HSE run on Bi2Sb2Te5Se, sheet (remark: doubtful: it includes the strain energy of another functional's geometry) finished: energy of mixing from BiSbTe3 and BiSbSe3 as such sheets = 4.861 meV/atom